Computed values

crystal & case & method & result \\
\hline
CdCl2-type CdBr$_2$ & - & LDA & average volume per atom 26.0 Å^3/atom \\
(11$\bar{2}$0)-oriented hcp Zr surface & 9.6 Å thin film & r2SCAN & average nearest-neighbor distance 3.060 Å; film thickness (nucleus to nucleus) 7.835 Å; minimum interatomic distance 3.036 Å \\